Computed values

Formula  Symmetry  Theory  Result
C$_4$H$_{20}$B$_{20}$Te$_4$  P-1  r²SCAN+rVV10  calculated electronic band gap 2.46 eV
Li$_6$Zr$_2$O$_7$  C2/c  DFT (r2SCAN)  convex hull distance ΔE$_{hull}$ 0.0 meV per atom; cohesive energy 5.49 eV/atom; ρ$_{calc}$ 3.57 g/cm^3